DFT results

amorphous InGaZnO4, O atom (bonded to 2 In, 1 Ga and 1 Zn; 3.93 Å from the defect) at interstitial H (charge -1; as a hydroxyl; nearest metals Ga at 2.4 Å, Ga at 2.4 Å, Zn at 2.6 Å, Zn at 3.1 Å and Zn at 3.1 Å) by DFT (r2SCAN) (remark: such values missed their lab check; a learned potential made the glass; metals trap two of the electrons, and in HSE06 such forms are almost never as stable as charge +1; includes a lasting rearrangement of the glass) → ¹⁷O quadrupolar coupling constant C_Q 2.90 MHz, asymmetry parameter η of the electric field gradient tensor 0.71
amorphous In-Ga-Zn oxide (In:Ga:Zn = 2:1:1), O atom (bonded to 3 In and 1 Zn at 2.00 to 2.40 Å), defect-free, quenched sample 1 by HSE06 on r²SCAN geometries (remark: such values missed their lab check; a learned potential made the glass) → ¹⁷O quadrupolar coupling constant C_Q 4.02 MHz